Simulation summary

rev-vdW-DF2 predicts that In<sub>2</sub>Ga<sub>2</sub>AlN<sub>5</sub> in No. 160 has a calculated lowest direct bandgap of 0.437 eV. HSE06 predicts that BaSrAg<sub>2</sub>P<sub>2</sub> in No. 164 (-3.6% biaxial strain in the (0001) plane) has a calculated lowest direct bandgap of 1.008 eV, an energy relative to the unstrained structure of 35.64 meV atom⁻¹ and an average in-plane stress (tensile positive) of -7.680 GPa. LDA predicts that AgSnGaF6 in P312 (-1% biaxial strain in the (11-20) plane) has a calculated lowest direct bandgap of 2.267 eV. HSE06 predicts that HgZn<sub>2</sub>SeTe<sub>2</sub> in No. 44 (+1% uniaxial strain along [010], other dimensions held) has a calculated lowest direct bandgap of 1.002 eV, an energy relative to the unstrained structure of 0.741 meV atom⁻¹ and a σ (uniaxial, tension positive) of 0.810 GPa.